Simulation summary

At the PBEsol level, O on N's site in a stack of amorphous ZrO2 between TiN(001) electrodes with 5.2 more O per nm² (in the electrode's outer plane at interface 1, at a site bonded to 5 Ti, 8.6×10¹³ per cm²) (remark: one site in one model) shows a Bader charge of the O atom of -1.28 e.

According to LAK, interstitial O in a stack of amorphous HfO2 between W(110) electrodes with 6.2 more O per nm² (in the electrode, 3.4 Å from interface 1, 8.8×10¹³ cm⁻²) (remark: one site in one model) has a Bader charge of the O atom of -1.37 e.

At the PBEsol level, the O_N substitution in the TiN(001)/amorphous HfO2/TiN(001) sandwich containing 5.2 extra O per nm² (depth in electrode 4.3 Å (from interface 1), coordination 6 Ti, sheet density 8.6×10¹³ cm⁻²) (remark: one site in one model) shows a Bader charge of the O atom of -1.41 e.

According to LAK, Mo(110)/m-HfO2(010)/Mo(110) stack with an interstitial O (in the electrode, 3.4 Å from interface 1, 9.4×10¹³ cm⁻²) (remark: one site in one model) has a Bader charge of the O atom of -1.29 e.